Computed values

| compound | space group | system | method | result |
|---|---|---|---|---|
| V2O5 | C2/m | electrons | HSE06+SOC | Seebeck coefficient (1e+18 cm⁻³ doping, 600 K) -744 μV K⁻¹; Seebeck coefficient (1e+19 cm⁻³ doping, 600 K) -546 μV K⁻¹; Seebeck coefficient (1e+20 cm⁻³ doping, 600 K) -349 μV K⁻¹; Seebeck coefficient (1e+21 cm⁻³ doping, 600 K) -162 μV K⁻¹ |
| wurtzite ZnS | P63mc | holes | PBEsol on HSE06 bands+SOC | charge-carrier drift mobility μ at a temperature of 300 K 39 cm2/V·s; 300 K thermoelectric weighted mobility (μ_W) 46 cm2/V·s; diffusivity D (T = 300 K) 1.0 cm²/s; carrier momentum relaxation time τ_m at T = 300 K 26 fs; acoustic phonon contribution to resistivity (to the nearest 5%) 10; 300 K effective mass for conductivity calculations 1.2 m₀ |